When Cs3BiTe3 [P213] is calculated with HSE06, the computed E_g is 2.2 eV. We ran HSE06 on CsInBi2Sb2 [No. 62] and found that its computed E_g is 0.5 eV.